First-principles data

Q: What does r2SCAN meta-GGA give for LuZnSn$_2$ [P4/nmm, no. 129]?
A: The phonon energy ħω below which 50% of the resistivity ρ(77 K) arises is 5.5 meV.

Q: What does r2SCAN meta-GGA give for Co$_2$AlSi$_2$ [P-3m1, no. 164] (at 300 K)?
A: The median MFP of heat-carrying phonons is 38 nm, the v$_{median}$ of heat-carrying phonons is 4.2 km s⁻¹ and the median lifetime of heat-carrying phonons is 8.0 ps.